According to r²SCAN+rVV10, Hg2GeS (R3m) has a calculated electronic band gap of 0.6 eV. According to HSE06, Tl4SeS2 (Cmcm) has a calculated electronic band gap of 0.0 eV.